Formula & Symmetry & Theory & Remark & Computed bandgap [eV] \\
\hline
AgTe$_{2}$Tm & P$\bar{3}$m1, No. 164 & HSE & 4f levels left out & 1.18 \\